Calculated properties

Si vacancy with added H near the interface of pseudomorphic Si0.75Ge0.25 on Si(001), located in Si, interface 1 at a distance of 3.4 Å / r2SCAN (remark: one site in one model; not checked against measurements) / binding energy (positive if bound) relative to interstitial H 6.8 Å into the Si (Fermi level at mid-gap of Si0.75Ge0.25): 2.35 eV / binding energy (positive if bound) relative to interstitial H 6.8 Å into the Si (Fermi level at the CBM of Si0.75Ge0.25): 1.90 eV